Calculated properties

Compound, Symmetry, Case, Functional, Remark, Result
MnAgGa₂Te₄, I4̄2m, -, HSE06, -, formation enthalpy -0.4 eV per atom
PtS2, P-3m1, on the lattice of NiS2, HSE06+D3(BJ), doubtful, calculated minimum direct band gap 1.057 eV
TiFe2In, P4/mmm, -, r²SCAN+rVV10, doubtful, D(E) averaged from about 0.2 eV below to about 0.2 eV above E_F 0.709 states/eV per atom; mean magnitude of the group velocity on the Fermi surface 2.766 10⁵ m/s; DOS spin polarization near E_F -28.86 %; maximum local spin moment 2.619 μB
Y₇In₂Se₃, C2/m, -1.5% biaxial strain parallel to (001), PBEsol, "doubtful: the average over energy may be far from the value at the Fermi level itself, and can even change the other way", D(E) averaged from about 0.4 eV below to about 0.4 eV above E_F 0.864 states/eV per atom